At the DFT-r2SCAN level, La<sub>4</sub>ScZn (P4/mmm) shows a plasma frequency of 3.38 eV, a rms Fermi velocity of 3.71 ×10⁵ m/s, a resistivity times mean free path of 17.0 ×10⁻¹⁶ Ω m², a lowest plasma frequency of 2.15 eV, a highest plasma frequency of 3.85 eV and a resistivity times mean free path along best axis of 13.2 ×10⁻¹⁶ Ω m².
According to DFT-r2SCAN, Y<sub>3</sub>PdZn (Fmmm) has a plasma frequency of 2.56 eV, a rms Fermi velocity of 2.90 ×10⁵ m/s, a resistivity times mean free path of 23.8 ×10⁻¹⁶ Ω m², a lowest plasma frequency of 1.69 eV, a highest plasma frequency of 3.26 eV and a resistivity times mean free path along best axis of 15.4 ×10⁻¹⁶ Ω m².
At the DFT-r2SCAN level, TiV<sub>5</sub>Fe<sub>6</sub> (Cmmm) shows a plasma frequency of 4.56 eV, a rms Fermi velocity of 3.73 ×10⁵ m/s, a resistivity times mean free path of 9.43 ×10⁻¹⁶ Ω m², a lowest plasma frequency of 4.51 eV, a highest plasma frequency of 4.65 eV and a resistivity times mean free path along best axis of 9.06 ×10⁻¹⁶ Ω m².
According to DFT-r2SCAN, MnAgZn<sub>6</sub> (P4/mmm) has a plasma frequency of 7.02 eV, a rms Fermi velocity of 9.64 ×10⁵ m/s, a resistivity times mean free path of 10.8 ×10⁻¹⁶ Ω m², a lowest plasma frequency of 6.57 eV, a highest plasma frequency of 7.23 eV and a resistivity times mean free path along best axis of 10.1 ×10⁻¹⁶ Ω m².
At the DFT-r2SCAN level, Pd12GeBi3 (P4/mmm) shows a plasma frequency of 3.55 eV, a rms Fermi velocity of 3.27 ×10⁵ m/s, a resistivity times mean free path of 15.1 ×10⁻¹⁶ Ω m², a lowest plasma frequency of 3.15 eV, a highest plasma frequency of 3.73 eV and a resistivity times mean free path along best axis of 13.4 ×10⁻¹⁶ Ω m².
According to DFT-r2SCAN, MgTaRuRh (F-43m) has a plasma frequency of 1.72 eV, a rms Fermi velocity of 4.69 ×10⁵ m/s and a resistivity times mean free path of 80.1 ×10⁻¹⁶ Ω m².
According to r2SCAN+rVV10, La<sub>4</sub>SiSeS<sub>2</sub> (P2/m) has a plasma frequency of 3.71 eV, a rms Fermi velocity of 6.10 ×10⁵ m/s, a resistivity times mean free path of 22.5 ×10⁻¹⁶ Ω m², a lowest plasma frequency of 3.57 eV, a highest plasma frequency of 3.96 eV and a resistivity times mean free path along best axis of 20.5 ×10⁻¹⁶ Ω m².
At the DFT-r2SCAN level, YScAsSe (R3m) shows a plasma frequency of 3.10 eV, a rms Fermi velocity of 3.76 ×10⁵ m/s, a resistivity times mean free path of 20.5 ×10⁻¹⁶ Ω m², a lowest plasma frequency of 1.52 eV, a highest plasma frequency of 3.65 eV and a resistivity times mean free path along best axis of 15.3 ×10⁻¹⁶ Ω m².
According to DFT-r2SCAN, ThPd6Hg (P4/mmm) has a plasma frequency of 3.96 eV, a rms Fermi velocity of 5.35 ×10⁵ m/s, a resistivity times mean free path of 18.3 ×10⁻¹⁶ Ω m², a lowest plasma frequency of 3.22 eV, a highest plasma frequency of 4.28 eV and a resistivity times mean free path along best axis of 15.2 ×10⁻¹⁶ Ω m².
According to DFT-r2SCAN, TaNb<sub>6</sub>Mo<sub>2</sub> (C2/m) has a plasma frequency of 6.12 eV, a rms Fermi velocity of 4.81 ×10⁵ m/s, a resistivity times mean free path of 7.00 ×10⁻¹⁶ Ω m², a lowest plasma frequency of 5.34 eV, a highest plasma frequency of 7.22 eV and a resistivity times mean free path along best axis of 4.94 ×10⁻¹⁶ Ω m².
According to DFT-r2SCAN, La2NiSn (Pnma) has a plasma frequency of 1.31 eV, a rms Fermi velocity of 2.07 ×10⁵ m/s, a resistivity times mean free path of 64.0 ×10⁻¹⁶ Ω m², a lowest plasma frequency of 1.16 eV, a highest plasma frequency of 1.38 eV and a resistivity times mean free path along best axis of 57.7 ×10⁻¹⁶ Ω m².
At the DFT-r2SCAN level, BaCo<sub>2</sub>Si<sub>2</sub> (I4/mmm) shows a plasma frequency of 3.02 eV, a rms Fermi velocity of 4.72 ×10⁵ m/s, a resistivity times mean free path of 26.2 ×10⁻¹⁶ Ω m², a lowest plasma frequency of 2.70 eV, a highest plasma frequency of 3.58 eV and a resistivity times mean free path along best axis of 20.4 ×10⁻¹⁶ Ω m².
At the DFT-r2SCAN level, ordered Sc<sub>2</sub>ZnGa<sub>0.5</sub>Al<sub>0.5</sub> (R-3m) shows a plasma frequency of 2.76 eV, a rms Fermi velocity of 2.96 ×10⁵ m/s, a resistivity times mean free path of 22.0 ×10⁻¹⁶ Ω m², a lowest plasma frequency of 2.66 eV, a highest plasma frequency of 2.81 eV and a resistivity times mean free path along best axis of 20.9 ×10⁻¹⁶ Ω m².
According to DFT-r2SCAN, Y<sub>3</sub>Mg<sub>3</sub>RhPt<sub>2</sub> (P-62m) has a plasma frequency of 3.06 eV, a rms Fermi velocity of 3.50 ×10⁵ m/s, a resistivity times mean free path of 19.8 ×10⁻¹⁶ Ω m², a lowest plasma frequency of 2.60 eV, a highest plasma frequency of 3.81 eV and a resistivity times mean free path along best axis of 11.4 ×10⁻¹⁶ Ω m².
At the DFT-r2SCAN level, CuNiCo<sub>4</sub>Se<sub>8</sub> (F-43m) shows a plasma frequency of 2.64 eV, a rms Fermi velocity of 2.93 ×10⁵ m/s and a resistivity times mean free path of 22.3 ×10⁻¹⁶ Ω m².
At the DFT-r2SCAN level, Ca<sub>2</sub>YZn<sub>3</sub> (P4/mmm) shows a plasma frequency of 4.82 eV, a rms Fermi velocity of 5.93 ×10⁵ m/s, a resistivity times mean free path of 13.0 ×10⁻¹⁶ Ω m², a lowest plasma frequency of 4.28 eV, a highest plasma frequency of 5.07 eV and a resistivity times mean free path along best axis of 11.8 ×10⁻¹⁶ Ω m².
At the r2SCAN+U level, Mn<sub>6</sub>O<sub>5</sub>F<sub>7</sub> (Amm2) shows a plasma frequency of 1.50 eV, a rms Fermi velocity of 2.81 ×10⁵ m/s, a resistivity times mean free path of 69.6 ×10⁻¹⁶ Ω m², a lowest plasma frequency of 0.12 eV, a highest plasma frequency of 2.03 eV and a resistivity times mean free path along best axis of 34.1 ×10⁻¹⁶ Ω m².
According to DFT-r2SCAN, Ti2NbV (F-43m) has a plasma frequency of 3.82 eV, a rms Fermi velocity of 3.52 ×10⁵ m/s, a resistivity times mean free path of 12.5 ×10⁻¹⁶ Ω m² and a spin polarisation of current of 42 %.
According to DFT-r2SCAN, Ca<sub>2</sub>Au<sub>3</sub>Ga<sub>5</sub> (Ibam) has a plasma frequency of 4.49 eV, a rms Fermi velocity of 6.46 ×10⁵ m/s, a resistivity times mean free path of 16.9 ×10⁻¹⁶ Ω m², a lowest plasma frequency of 4.24 eV, a highest plasma frequency of 4.75 eV and a resistivity times mean free path along best axis of 14.4 ×10⁻¹⁶ Ω m².
According to DFT-r2SCAN, Ni4AlSi2 (P21/m) has a plasma frequency of 3.66 eV, a rms Fermi velocity of 3.81 ×10⁵ m/s, a resistivity times mean free path of 15.2 ×10⁻¹⁶ Ω m², a lowest plasma frequency of 2.96 eV, a highest plasma frequency of 4.56 eV and a resistivity times mean free path along best axis of 10.5 ×10⁻¹⁶ Ω m².
At the DFT-r2SCAN level, Pd12Ag5Au (C2/m) shows a plasma frequency of 4.95 eV, a rms Fermi velocity of 4.08 ×10⁵ m/s, a resistivity times mean free path of 10.3 ×10⁻¹⁶ Ω m², a lowest plasma frequency of 4.56 eV, a highest plasma frequency of 5.34 eV and a resistivity times mean free path along best axis of 8.23 ×10⁻¹⁶ Ω m².
According to r2SCAN+rVV10, V<sub>2</sub>WS<sub>6</sub> (C2/m) has a plasma frequency of 0.98 eV, a rms Fermi velocity of 1.78 ×10⁵ m/s, a resistivity times mean free path of 102 ×10⁻¹⁶ Ω m², a lowest plasma frequency of 0.46 eV, a highest plasma frequency of 1.42 eV and a resistivity times mean free path along best axis of 52.2 ×10⁻¹⁶ Ω m².
At the DFT-r2SCAN level, NiPt2Zn4 (R-3m) shows a plasma frequency of 6.02 eV, a rms Fermi velocity of 7.53 ×10⁵ m/s, a resistivity times mean free path of 10.5 ×10⁻¹⁶ Ω m², a lowest plasma frequency of 5.48 eV, a highest plasma frequency of 6.28 eV and a resistivity times mean free path along best axis of 9.60 ×10⁻¹⁶ Ω m².
According to DFT-r2SCAN, BaPd<sub>2</sub>Zn<sub>2</sub> (Fddd) has a plasma frequency of 3.41 eV, a rms Fermi velocity of 4.97 ×10⁵ m/s, a resistivity times mean free path of 23.1 ×10⁻¹⁶ Ω m², a lowest plasma frequency of 2.63 eV, a highest plasma frequency of 4.52 eV and a resistivity times mean free path along best axis of 14.2 ×10⁻¹⁶ Ω m².